DFT results

## a free-standing (001) film of 6 cation layers cut from monoclinic (P21/c) ZrO2, 2×1 cell, bare, doped with 1 N for O and 1 F for O per 54 Å² cell, dopants in the middle layers
r2SCAN+rVV10 results
remark: not checked against measurements
smallest F-to-N distance r_min: 2.57 Å
mean bond-vector change far from the dopant atoms: 0.02 Å